In the lab, In2O3 (Ia-3) shows an electron affinity of 4.5 eV. a corundum-type In$_2$O$_3$(0001) slab (space group R$\bar{3}$c) (thickness t = 7.4 Å) was studied in rev-vdW-DF2, where its electron affinity (EA) equals 5.34 eV.
The (001) facet of open-framework Si (Si24) (slab thickness 6.3 Å, H-passivated) was studied in r²SCAN, where its electron affinity (EA) equals 3.69 eV.
a beta-AlGaO$_3$(100) slab (thickness t = 5.8 Å) was studied in GGA-PBE, where its electron affinity (EA) equals 3.65 eV.
The (100) surface of CaMgH4 (space group P21/m) (5.8 Å film) was studied in PBE+D4, where its electron affinity (EA) equals 2.89 eV.
Within GGA-PBE, the (11-20) surface of HgCdSTe (space group P3m1) (8.7 Å film) is found to have an electron affinity (EA) of 4.35 eV.
Within PBE+D3(BJ), an AlGaN$_2$(110) slab (space group P4/mmm) (thickness t = 12.4 Å) is found to have an electron affinity (EA) of 3.40 eV.
an In$_3$AsSb$_2$(100) slab (space group Imm2) (thickness t = 9.2 Å) was studied in GGA-PBE, where its electron affinity (EA) equals 3.95 eV.
Within GGA-PBE, a Ga$_3$AsSb$_2$(010) slab (space group Imm2) (thickness t = 19.3 Å) is found to have an electron affinity (EA) of 4.36 eV.
a SiC$_3$(11$\bar{2}$0) slab (space group R3m) (thickness t = 5.6 Å) was studied in PBE+D3(BJ), where its electron affinity (EA) equals 4.49 eV.
A two-dimensional crystal of Sb$_2$SeTe$_2$ (space group R$\bar{3}$m) (3-layer-thick film) was studied in r2SCAN+rVV10 (remark: doubtful), where its electron affinity (EA) equals 4.12 eV.
Within GGA-PBEsol, a ZnCdBe$_2$Te$_3$Se(010) slab (space group Cm) (thickness t = 8.2 Å) is found to have an electron affinity (EA) of 3.42 eV.
Within HSEsol, a two-dimensional crystal of TiZrSeS$_3$O$_2$ (remark: doubtful) is found to have an electron affinity (EA) of 4.22 eV.
As measured, AgBr (Fm-3m) has an electron affinity of 3.5 eV (approximate value). a B1 AgBr(001) slab (thickness t = 5.8 Å) was studied in GGA-PBE, where its electron affinity (EA) equals 4.46 eV.
A neutral Te-on-Se antisite (site 1 of 3) in a sheet of InSb3Se3Te3 (20-atom cell) was studied in HSE06@PBE (remark: doubtful), where its electron affinity (EA) equals 4.65 eV.
Within PBE+D3(BJ), a two-dimensional crystal of PtSnS$_4$ (space group C2/m) (1-layer) is found to have an electron affinity (EA) of 4.88 eV.
Within DFT-LDA, a HfSi$_4$C$_5$(100) slab (space group I$\bar{4}$) (thickness t = 7.1 Å) is found to have an electron affinity (EA) of 5.27 eV.
Within r²SCAN, a Sn$_2$SSe(100) slab (space group Pmn2$_1$) (thickness t = 8.2 Å) is found to have an electron affinity (EA) of 4.09 eV.
a ZnMg$_5$O$_6$(100) slab (space group C2/m) (thickness t = 19.0 Å) was studied in GGA-PBEsol, where its electron affinity (EA) equals 1.82 eV.
Within r²SCAN, a Ge$_2$BiSbTe$_5$(010) slab (space group Cm) (thickness t = 12.1 Å) is found to have an electron affinity (EA) of 3.98 eV.
Within HSE06@PBE, the (11-20) surface of Ga3P2As (space group P3m1) (5.8 Å film) is found to have an electron affinity (EA) of 4.74 eV.
Within DFT-LDA, a (010)-oriented film of CaSrH$_4$ (≈14-Å-thick layer with the outermost H substituted by Br, indices in the ordered crystal's lattice basis) is found to have an electron affinity (EA) of 3.10 eV.
Within WC, an Al$_2$AsSb(11$\bar{2}$0) slab (space group R3m) (thickness t = 10.5 Å) is found to have an electron affinity (EA) of 4.39 eV.
Within optB86b-vdW, a two-dimensional crystal of HfSe$_2$ is found to have an electron affinity (EA) of 5.62 eV.
A two-dimensional crystal of SnSb$_2$Se$_2$Te$_2$ (space group R3m) (2-layer-thick film) was studied in DFT-LDA (remark: doubtful), where its electron affinity (EA) equals 5.16 eV.